formula	space group	system	functional	remark	result
RuSn2	I4/mcm, tetragonal	Au_Ru defect, 1/8 substitution	r2SCAN+rVV10	-	DOS within ~0.4 eV of E_F 0.498 states/eV per atom
Y4AlCl5	C2/m	(010) surface, 7.5 Å film	HSE06	doubtful: it includes the strain energy of another functional's geometry	γ_surf 0.63 J/m²
Zr2PtPdCu2In2	P-4m2, tetragonal	In_Pd^{0} defect, 32-atom supercell, elemental reference states	PBEsol	-	E_f 1.96 eV
KAgF3	Pm-3m, cubic	-	PBEsol	-	calculated E_gap 0.00 eV
TaNi4Cu	F-43m	neutral Cu vacancy, 24-atom cell, from the pure elements	r2SCAN+SOC	doubtful: it includes the strain energy of another functional's geometry	E_f 1.84 eV
BaMg2PtAg	Fmm2, orthorhombic	-	SCAN+rVV10	-	average volume per atom 23.7 Å³ per atom
(100)-oriented Rb2HgGeSe4 surface	I-4, tetragonal	t_film = 11.6 Å	r2SCAN	-	E_vac − E_VBM 5.49 eV
YCu3Al2	P6/mmm, hexagonal	V_Al^{0} defect, 54-atom supercell, elemental reference states	r2SCAN+SOC	doubtful: it includes the strain energy of another functional's geometry	E_f 1.87 eV
YTi2S4I	P4/mmm, tetragonal	-	PBEsol	-	bulk modulus B_0 64 GPa
Ag2In	Pnma, orthorhombic	C_i^{0} defect, 24-atom supercell	r2SCAN	-	DOS within ~0.4 eV of E_F 0.265 states/eV per atom
La3Pt2Si4	C2/m, monoclinic	-	r2SCAN	-	E_f -1.13 eV per atom
NiPdGe	P-62m, hexagonal	-	r2SCAN	-	DOS within ~0.4 eV of E_F 0.410 states/eV per atom; mixing energy relative to Pd2Ge and Ni2Ge in the P-62m structure 109.1 meV/atom
(010)-oriented ScSeS surface	P-1, triclinic	t_film = 9.6 Å	HSE06	-	calculated E_gap 2.47 eV
Co3Pd	P63/mmc, hexagonal	-	r2SCAN	-	average volume per atom 11.9 Å³ per atom
Si7C5	Pm, monoclinic	V_C^{0} defect (site 5 of 5), C-rich environment, 24 atoms per supercell	HSE06	doubtful: it includes the strain energy of another functional's geometry	E_f 1.76 eV
(11-20)-oriented Zr2InN surface	R-3m, rhombohedral	t_film = 6.5 Å	PBEsol	-	work function 3.28 eV
Zr4NbGa3	I4/mcm	Ta substituting for Zr, 6.25% Ta	HISS	-	DOS within ~0.4 eV of E_F 0.706 states/eV per atom
SnSi5C6	P-4m2, tetragonal	V_C^{0} defect (site 2 of 3), 48-atom supercell, elemental reference states	MS0	doubtful: it includes the strain energy of another functional's geometry	E_f 4.77 eV
NiIn6	P4/mmm, tetragonal	Al_In defect (site 3 of 3), 1/24 substitution	BEEF-vdW	doubtful: it includes the strain energy of another functional's geometry	substitution energy 0.07 eV
(100)-oriented RuFeSi surface	Cmcm, orthorhombic	t_film = 3.8 Å	PBEsol	-	γ_surf 2.52 J/m²
HfTi15Zn8N8	P3m1, trigonal	-	optB86b-vdW	-	DOS within ~0.4 eV of E_F 0.555 states/eV per atom
PbCd3SeTe3	Pmm2	neutral Se-on-Te antisite (next to 3 Cd and 1 Pb), 32-atom cell	HSE06	-	calculated maximum bandgap in the neighbourhood of the Fermi energy 1.773 eV; calculated energy separation between the highest filled and lowest empty states 1.773 eV
CsInBr3	P-1	(010) surface, 15.0 Å film	HSE06	-	calculated E_gap 3.73 eV
(110)-oriented Zr4AuIn3 surface	P4/mmm, tetragonal	t_film = 6.6 Å	PET-OMAD-S (machine-learned potential)	-	γ_surf 1.39 J/m²